Chromium substituting for manganese in a sheet of VMn₃Te₈ (on 1 of 9 sublattice sites) was studied in DFT (PBEsol), where its ΔE_sub equals 0.08 eV.
Within HSE06 hybrid DFT, lead substituting for gold in K₃Au₃As₂ (R3̄m) (on 1 of 12 sublattice sites) (remark: doubtful: it includes the strain energy of another functional's geometry) is found to have a ΔE_sub of 2.15 eV.
Within r2SCAN-L, antimony substituting for sulfur (next to 5 Cd and 1 Sn) in Cd₃SnS₄ (P4/mmm) (on 1 of 16 sublattice sites) (remark: doubtful: it includes the strain energy of another functional's geometry) is found to have a ΔE_sub of 1.79 eV.
Within MACE-MPA-0 (machine-learned potential), germanium substituting for arsenic in Ba₂Ag₂AsSb (P6̄m2) (on 1 of 4 sublattice sites) is found to have a ΔE_sub of 1.20 eV.